{"formula": "Zr4NiGe", "sg": "I422", "xc": "DFT-PBEsol", "volume per atom [A^3/atom]": 18.6}
{"formula": "ZrAu3", "sg": "Pmmn", "case": "(100) surface, 12.0 Å film", "xc": "mBEEF", "density of states N(E) averaged over approximately E_F ± 0.2 eV [states/eV per atom]": 0.578}
{"formula": "Cl1 I1 Rb1(100)", "sg": "P-1", "case": "13.7 Å film", "xc": "DFT (LDA)", "IP [eV]": 5.49}
{"formula": "N2 Y1 Zr1", "sg": "R-3m", "case": "substitutional Nb impurity at the Zr site, 1 in 7", "xc": "DFT (r2SCAN)", "lattice parameter along the a axis [Å]": 3.315, "unit cell dimension c [Å]": 16.43, "average nearest-neighbor distance at the 6-coordinate dopant site [Å]": 2.309, "lattice volume change on a per-atom basis [%]": -0.898}
{"formula": "Ca3 Cu2 P4 Zn2", "sg": "P-3m1", "case": "substitutional Si impurity at the P site (3-fold site), 1 in 12", "xc": "hybrid DFT (HSE06)", "remark": "doubtful", "net spin magnetic moment per cell [μ_B]": 0.000, "highest spin moment of any atom [μ_B]": 0.000}
{"formula": "Mg1 N2 Zr1(110)", "sg": "I4_1/amd", "case": "11.0 Å film", "xc": "DFT-PBEsol", "surface energy σ [J/m2]": 2.68}
{"formula": "Pd3 Se4", "sg": "R-3m", "case": "neutral Se vacancy (site 1 of 2), 28-atom cell, Pd-rich", "xc": "rVV10", "formation energy E_f [eV]": 1.03}
{"formula": "Ba8 Pt4 Sr1", "sg": "P-1", "case": "neutral native Ba interstitial, 26-atom cell, from the pure elements", "xc": "optPBE-vdW", "remark": "doubtful: it includes the strain energy of another functional's geometry", "formation energy E_f [eV]": 0.75}
{"formula": "La2CuAl6Si4", "sg": "R-3m", "case": "(10-11) surface, 7.2 Å film", "xc": "DFT (r2SCAN)", "work function Φ [eV]": 3.52}
{"formula": "Ca1 In2 Pd4 Y1", "sg": "P-6m2", "case": "substitutional Ba impurity at the Ca site, 1 in 4", "xc": "SOGGA", "remark": "doubtful: it includes the strain energy of another functional's geometry", "ΔE_sub [eV]": 0.72}
{"formula": "B1 Ca1 Pd1 Pt3", "sg": "P6/mmm", "case": "neutral Pt antisite on the Pd site, 36-atom cell", "xc": "r2SCAN+SOC", "density of states N(E) averaged over approximately E_F ± 0.4 eV [states/eV per atom]": 0.422}
{"formula": "Ca1 O4 Pu1", "sg": "R-3m", "xc": "DFT (r2SCAN)", "remark": "doubtful", "density of states N(E) averaged over approximately E_F ± 0.4 eV [states/eV per atom]": 0.472, "spin polarization around the Fermi energy [%]": 99.98}